{"compound": "Y3PtAu2In3(10-10) surface", "space_group": "P-62m", "system": "slab thickness = 19.9 Å", "method": "DFT-r2SCAN", "work function φ [eV]": 3.5}
{"compound": "ordered Hf0.5Zr0.5Ge(110) surface", "space_group": "Pmc21", "system": "slab thickness = 9.4 Å", "method": "r²SCAN+SOC", "work function φ [eV]": 3.2}
{"compound": "FePt4Zn", "space_group": "P4/mmm", "system": "(110) surface, 5.8 Å film", "method": "DFT-r2SCAN", "work function φ [eV]": 5.2}
{"compound": "Sc3Ga", "system": "(10-10) thin film, thickness ~11 Å, Ti replacing the outermost Sc atoms", "method": "DFT-r2SCAN", "remark": "doubtful", "work function φ [eV]": 3.6}